Computed values

Formula	Symmetry	Method	Remark	Result
B₂H₆	P2₁/c, monoclinic	r2SCAN+D4	-	crystal lattice energy 22.8 kJ mol⁻¹
TlCsO₂	Pbca, orthorhombic	r2SCAN+rVV10	-	calculated Eg (direct) 1.44 eV
Mg₅SrP₄	I4̄m2, tetragonal	LAK	-	V/N 22.3 Å³/atom
CrVO₄H	Pm, monoclinic	r2SCAN+U+rVV10	-	V/N 8.8 Å³/atom
Os₂VTa	Fm3̄m, cubic	DFT (PBE)	-	V/N 15.1 Å³/atom
HoPb₂SI₅	P3̄m1, trigonal	DFT (PBE)	4f levels left out	calculated energy band gap 2.50 eV
TaMgLi₃O₅	P1̄, triclinic	DFT (r2SCAN)	-	V/N 9.3 Å³/atom
BaIBr	Pnma	the RPA on the volume (on PBEsol's orbitals)	-	V_RPA 36.63 Å³/atom
Fe₂CoO₄	R3m, rhombohedral	r2SCAN+U	-	V/N 10.7 Å³/atom
Li4Zn3Pb	I-42d	DFT (r2SCAN)	-	V/N 15.9 Å³/atom
Ruddlesden–Popper V₂Sr₃O₇	-	DFT (PBE)	-	maximum atomic magnetic moment μ_max 0.38 μB; saturation magnetisation μ_0M_s 0.00 T; Fermi-level spin polarization magnitude 0.0 %; energetic preference for ferromagnetism over the lowest-lying alternative ordering -11 meV per magnetic atom
RhNi₂Li₃O₆	C2/m, monoclinic	DFT (r2SCAN)	-	ΔEf -1.51 eV atom⁻¹